DFT results

* CaCuP (P63/mmc, No. 194), neutral phosphorus monovacancy, 24-atom supercell: LAK mean density of states in a window of roughly ±0.4 eV centred on EF 0.284 states/eV per atom